Simulation summary

r2SCAN on HSE06 geometries predicts that the F_{O}-La_{Hf} complex in m-hafnium oxide (charge +1, spin 1/2, on the O site with 3 Hf at a mean 2.08 Å, about C1 symmetry, nucleus: Hf with 7 O at 2.02 to 2.28 Å, 3.92 Å from the atom with the most spin) has a Voronoi atomic spin population ρ of 0.004 electrons.
HSE06 hybrid DFT gives interstitial Rh in 4H-SiC (P63mc) (4H polytype, charge +1, spin 1, about C3v symmetry, nucleus: Si with 4 C at 1.85 to 1.88 Å, 4.0 Å from the atom with the most spin, mean of 3 alike) (remark: the ground state is unsure) a Voronoi atomic spin population ρ of 0.030 electrons, a local s-channel spin population (PAW-sphere projection) of 0.007 electrons, an integrated p spin density inside the atomic PAW sphere of 0.019 electrons and a d-orbital spin population in the atom's PAW sphere of 0.001 electrons.